Computed values

- MoN in Pnma, Cl trapped at a vacancy of N, Cl next to 6 Mo and 7 N: r2SCAN+rVV10 on rescaled r2SCAN geometries (remark: not checked against measurements; the small cell strains the interstitial, raising its energy) E_b of interstitial Cl to the vacancy (no ZPE, E_b > 0 for attraction) 4.34 eV, E_b(Cl–vacancy) for interstitial Cl (positive = bound, incl. r²SCAN ZPE) 4.33 eV
- Hf in P6_3/mmc, No. 194, one chlorine atom captured by a single vacancy, Cl adjacent to 5 Hf: r2SCAN+rVV10 on rescaled r2SCAN geometries (remark: not checked against measurements) E_b of interstitial Cl to the vacancy (no ZPE, E_b > 0 for attraction) 1.15 eV, E_b(Cl–vacancy) for interstitial Cl (positive = bound, incl. r²SCAN ZPE) 1.16 eV